First-principles data

crystal	space group	system	method	volume [Å³/atom]
LiAgCrO4	#82	-	PET-MAD-S 1.6 (machine-learned potential)	14.7
Ge2Te3	P-31m	+0.5% uniaxial strain along [0001]	r2SCAN+rVV10	29.7